DFT results

[transition-state theory on r2SCAN+rVV10] non-crystalline HfO₂ with 6.7 surface OH groups per square nanometer, reaction O-H* + Hf(NMe2)4 → O-Hf(NMe2)3* + HNMe2 (Hf(NMe2)4 = tetrakis(dimethylamido)hafnium) at a full inhibitor layer of butyl(dimethylamino)dimethylsilane (bound by SiMe2(nBu)(NMe2) + H* → SiC6H15* + C2H7N; 2.5 per nm²), supercell area 1.19 nm², p_gas = 10 Pa (remark: not checked against measurements; a surface atom is drawn up, over an unknown barrier; an unconfirmed saddle; one patch of a glass that a learned potential made; the separated products may be too high; with estimated vibrations): log10(net TOF / s⁻¹) at 150 °C, without competing reactions = -29.7, log10(net TOF / s⁻¹) at 250 °C, without competing reactions = -25.0, log10(net TOF / s⁻¹) at 350 °C, without competing reactions = -21.9
[transition-state theory on rev-vdW-DF2//r2SCAN+rVV10] methylated a-SiO₂ (SiOCH model) with 2.8 Si-CH₃ and 1.4 OH per nm², reaction Ru(PhEt)(Et-chd) → Ru(PhEt)* + Et-chd (Ru(PhEt)(Et-chd) = (1-ethyl-1,4-cyclohexadiene)(ethylbenzene)ruthenium) at a full inhibitor layer of bis(dimethylamino)dimethylsilane (bound by SiMe2(NMe2)2 + H* → SiC4H12N* + C2H7N; 0.7 per nm²), supercell area 1.45 nm², p_gas = 10 Pa (remark: not checked against measurements; a spectator ligand has slipped on or left its metal; no saddle was found; one patch of a glass that a learned potential made; the products lie above the transition state; the slab may have a lower form; with estimated vibrations): log10(net TOF / s⁻¹) at 150 °C, without competing reactions = -35.8, log10(net TOF / s⁻¹) at 250 °C, without competing reactions = -28.2, log10(net TOF / s⁻¹) at 350 °C, without competing reactions = -23.0